* 4H-SiC (11-20) surface with the remaining sites H-covered, reaction N2(g) → N2* (addition to dangling bonds; one N atom bonds to each site) at two top atoms that surface each other across a trough (bare Si and bare C), A = 1.07 nm² per surface cell: r2SCAN+rVV10 (remark: not checked against measurements) energy of the product relative to the separated reactants -0.58 eV
* reaction Al(CH3CH(CH2)CH3)I2* → AlI2* + CH3CH(CH2)CH3* on Al-terminated θ-CuAl2(001): optB88-vdW//rev-vdW-DF2 (remark: this method puts whole depositions too far uphill) ΔE of reaction with adsorbates at infinite separation 0.15 eV